Calculated properties

| formula | system | functional | remark | result |
|---|---|---|---|---|
| amorphous mixed oxide of indium, gallium and zinc in the atomic proportions 4:2:3 | Ga atom (bonded to 4 O; 3.20 Å from the defect) at interstitial H (charge -1; as H on metal; nearest metals Zn at 1.7 Å, In at 2.0 Å, Zn at 2.4 Å, Ga at 3.2 Å and In at 3.2 Å) | r2SCAN | such values missed their lab check; a learned potential made the glass; usually not the lowest form at this charge | ⁷¹Ga C_Q 16.6 MHz; electric field gradient asymmetry parameter 0.47 |
| melt-quenched amorphous InGaZnO<sub>4</sub> (quench rate 3 K/ps) | Ga atom (bonded to 4 O at 1.81 to 1.92 Å), no defects, quench #3 | HSE06 on r²SCAN geometries | such values missed their lab check; a learned potential made the glass | ⁷¹Ga C_Q 17.1 MHz |